Calculated properties

When a surface Mo atom (bonded to H, O and 10 Mo, and to C of the adsorbate; 1.1 Å below the adsorbate-free surface's top heavy atom) beside reacted imidazole (split into C3H3N2 (on Mo) and H (on Mo)) on Mo(110), with half a layer of O in threefold hollows (2×1) (coverage 0.89 per nm²) is calculated with PBEsol ΔSCF on r2SCAN+rVV10 geometries (remark: its lab check passed, but had no case like this; other products may be lower), the core-level Mo 3d5/2 binding energy (from the Fermi level, calibrated to one measured line) is 227.99 eV and the core-level Mo 3d5/2 binding-energy shift (relative to the substrate's own line) is 0.10 eV.